First-principles data

compound & space group & case & theory & mean density of states in a window of roughly ±0.4 eV centred on EF [states/eV per atom] \\
\hline
NbTa4Hf3C8 & Cm, no. 8 & phosphorus-for-carbon substitution (site 2 of 8), 1 in every 24 substituted & r2SCAN+D3(BJ)-ATM & 0.272 \\